Simulation summary

Task: estimate the DFT-PBEsol result for the sodium manganese fluoride Na₂MnF₆ (Fm3̄m, #225).
Answer: density 3.179 g/cm³, mean distance to the nearest neighbour 2.010 Å, lattice constant a 7.658 Å and mean distance from the Na site to its 12 nearest neighbours 2.709 Å

Q: What does DFT-PBEsol give for silicon(IV) sulfide (P6₂22, #180)?
A: The density is 1.960 g/cm³, the mean distance to the nearest neighbour is 2.144 Å, the lattice constant a is 6.263 Å, the lattice constant c is 6.899 Å and the mean distance from the S site to its 2 nearest neighbours is 2.144 Å.
Experiment gives SiS2 (orthorhombic, Ibam) a density of 2.02 g/cm³.

Q: What does DFT (LDA) give for the gallium aluminum arsenide Ga₂AlAs₃ (P3m1, #156)?
A: The density is 4.867 g/cm³, the mean distance to the nearest neighbour is 2.433 Å, the lattice constant a is 3.978 Å, the lattice constant c is 9.740 Å and the mean distance from the As site to its 4 nearest neighbours is 2.436 Å.

Q: What does DFT-PBEsol give for Ta₅CAs₄ (R3̄m, #166) (at 3 GPa)?
A: The density is 12.87 g/cm³, the mean distance to the nearest neighbour is 2.497 Å and the mean distance from the As site to its 6 nearest neighbours is 2.654 Å.

Task: estimate the DFT-PBEsol result for the lanthanum yttrium scandium oxide LaYSc₂O₆ (P4/mmm, #123).
Answer: density 5.361 g/cm³, mean distance to the nearest neighbour 2.165 Å, lattice constant a 5.660 Å, lattice constant c 4.000 Å and mean distance from the Sc site to its 6 nearest neighbours 2.001 Å

Q: What does DFT (r2SCAN) give for the lead tin zirconium oxide Pb₂SnZr₃O₉ (P3̄m1, #164)?
A: The density is 7.263 g/cm³, the mean distance to the nearest neighbour is 2.189 Å, the lattice constant a is 5.889 Å, the lattice constant c is 7.238 Å and the mean distance from the Zr site to its 6 nearest neighbours is 2.089 Å.

Task: estimate the DFT-PBEsol result for InBPAs (Pmm2, #25).
Answer: density 5.132 g/cm³, mean distance to the nearest neighbour 2.196 Å, lattice constant a 3.582 Å, lattice constant b 3.694 Å, lattice constant c 5.662 Å and mean distance from the B site to its 4 nearest neighbours 2.113 Å

Q: What does DFT (r2SCAN) give for ordered W₀.₅Mo₀.₅S₃ (P4mm, #99)?
A: The density is 3.261 g/cm³, the mean distance to the nearest neighbour is 2.209 Å, the lattice constant a is 6.331 Å, the lattice constant c is 5.998 Å and the mean distance from the S site to its first shell of neighbours is 2.275 Å.

Q: What does DFT-PBEsol give for the lithium chromium nickel oxide Li₄Cr₃NiO₈ (R3̄m, #166) (remark: not the ground state)?
A: The density is 4.503 g/cm³, the mean distance to the nearest neighbour is 2.002 Å, the lattice constant a is 5.769 Å, the lattice constant c is 14.22 Å and the mean distance from the Cr site to its 6 nearest neighbours is 1.967 Å.

Task: estimate the DFT-PBE result for AgBiNI (Pm) (at 1.5 GPa).
Answer: density 7.847 g/cm³, mean distance to the nearest neighbour 2.410 Å and mean distance from the N site to its first shell of neighbours 2.329 Å

Q: What does DFT (LDA) give for ordered MgSe₀.₄Te₀.₆ (R3̄m, #166)?
A: The density is 4.803 g/cm³, the mean distance to the nearest neighbour is 2.815 Å, the lattice constant a is 4.016 Å, the lattice constant c is 49.16 Å and the mean distance from the Mg site to its 6 nearest neighbours is 2.841 Å.

Task: estimate the DFT-PBEsol result for Hf₂N₂S (P3̄m1, #164).
Answer: density 9.982 g/cm³, mean distance to the nearest neighbour 2.235 Å, lattice constant a 3.553 Å, lattice constant c 6.345 Å and shortest distance from Hf to another atom 2.098 Å

Task: estimate the DFT (r2SCAN) result for ordered Sn₀.₅Ge₀.₅ (P6₃/mmc, #194).
Answer: density 6.557 g/cm³, mean distance to the nearest neighbour 2.894 Å, lattice constant a 4.057 Å, lattice constant c 6.798 Å and shortest distance from Sn to another atom 2.894 Å

Task: estimate the DFT-PBEsol result for the barium scandium tin oxide BaSc₂SnO₆ (P4/mmm, #123).
Answer: density 5.442 g/cm³, mean distance to the nearest neighbour 2.180 Å, lattice constant a 4.080 Å, lattice constant c 8.101 Å and mean distance from the Sc site to its 6 nearest neighbours 2.041 Å

Q: What does DFT (r2SCAN) give for KScZr2O6 (Pmm2)?
A: The density is 4.251 g/cm³, the mean distance to the nearest neighbour is 2.092 Å, the lattice constant a is 4.058 Å, the lattice constant b is 8.282 Å, the lattice constant c is 4.214 Å and the mean distance from the Sc site to its 8 nearest neighbours is 2.543 Å.

Q: What does DFT-PBEsol give for ordered Hf₀.₂₅Zr₀.₂₅Ti₀.₅O₂ (I4̄m2, #119)?
A: The density is 5.636 g/cm³, the mean distance to the nearest neighbour is 1.847 Å, the lattice constant a is 6.770 Å, the lattice constant c is 6.344 Å and the mean distance from the Ti site to its 4 nearest neighbours is 1.796 Å.